Calculated properties

compound, case, theory, remark, result
gaseous GaBr, name: gallium monobromide, ωB97M-V//ωB97X-D3(BJ), -, Ga 4p AO contribution to the excess-electron MO (optimized anion) 92 %; Br 4p AO contribution to the excess-electron MO (optimized anion) 5 %; RMS radius of the excess-electron orbital in the relaxed anion 2.5 Å
splitting of the Si–O linkage of Si(NH₂)₃-OSiH₃ (a molecular model of silicon oxynitride) by the OH⁻ anion in aqueous media, "3 further explicit waters, etchant at 1 mol/L, associative path", B3LYP-D4/C-PCM, this method missed its lab check, increase in Gibbs energy at 25 °C across the pair of points setting the barrier in ωB97M-V 71.8 kJ/mol